First-principles data

| compound | case | functional | remark | result |
|---|---|---|---|---|
| the gas-phase protolysis Ru(acac)2(CO)2 + H2O2 → Ru(acac)(OOH)(CO)2 + Hacac | Hacac: acetylacetone (enol), acac: acetylacetonate | ωB97X-D3(BJ) | - | activation entropy at 298 K and 1 bar (from separated reactants, singlet path) -165.5 J/(mol K); zero-point contribution to the activation enthalpy (from separated reactants, singlet path) -4.5 kJ/mol |
| gas-phase silylation YCp3 + SiH4 → Y(SiH3)Cp2 + CpH | - | ωB97X-D3(BJ) | - | activation entropy at 298 K and 1 bar (from separated reactants, singlet path) -139.7 J/(mol K); zero-point contribution to the activation enthalpy (from separated reactants, singlet path) 2.0 kJ/mol |
| gas-phase abstraction Ti(CH3CH(CH3)O)4 + H → Ti(CH3CH(CH3)O)3(CH3C(CH3)O) + H2 | - | ωB97X-D3(BJ) | - | activation entropy at 298 K and 1 bar (from separated reactants, doublet path) -93.8 J/(mol K); zero-point contribution to the activation enthalpy (from separated reactants, doublet path) -6.7 kJ/mol |
| gas-phase reaction MoH2Cp2 + cyclo[CH2SiH2CH2SiH2] → MoH(CH2SiH2CH2SiH3)Cp2 | second reactant: a molecular model of a carbosilane ring of two Si; surface modeled: a low-k organosilicate | ωB97X-D3(BJ) | - | activation entropy at 298 K and 1 bar (from separated reactants, singlet path) -163.3 J/(mol K); zero-point contribution to the activation enthalpy (from separated reactants, singlet path) -2.2 kJ/mol |
| the gas-phase protolysis Ga(C2H5)(CH3O)2 + CH3OH → Ga(CH3O)3 + C2H6 | - | ωB97X-D3(BJ) | - | activation entropy at 298 K and 1 bar (from separated reactants, singlet path) -165.9 J/(mol K); zero-point contribution to the activation enthalpy (from separated reactants, singlet path) -7.1 kJ/mol |
| gas-phase proton-transfer reaction In(CH₃)₂Cl + HCl → In(CH₃)Cl₂ + CH₄ | - | ωB97X-D3(BJ) | - | activation entropy at 298 K and 1 bar (from separated reactants, singlet path) -136.2 J/(mol K); zero-point contribution to the activation enthalpy (from separated reactants, singlet path) -0.6 kJ/mol |
| gas-phase reaction MoH2Cp2 + Si(NH2)4 → MoH2(NH2)Cp + Si(NH2)3(cyclo[CHCHCHCHCH]) | second reactant: a molecular model of an amino group; surface modeled: silicon nitride | ωB97X-D3(BJ) | another of the model's groups binds in the highest saddle, which may lie too low | activation entropy at 298 K and 1 bar (from separated reactants, singlet path) -184.0 J/(mol K); zero-point contribution to the activation enthalpy (from separated reactants, singlet path) 7.7 kJ/mol |
| gas-phase proton-transfer reaction AlH(CH₃)(NH₂) + NH₃ → AlH(NH₂)₂ + CH₄ | - | ωB97X-D3(BJ) | - | activation entropy at 298 K and 1 bar (from separated reactants, singlet path) -141.5 J/(mol K); zero-point contribution to the activation enthalpy (from separated reactants, singlet path) -3.7 kJ/mol |